Computed values

As$_2$TeSe$_2$ (Cm) | r2SCAN | V/N: 33.1 Å3/atom
Sb6O13 (Cm) | r2SCAN | V/N: 14.5 Å3/atom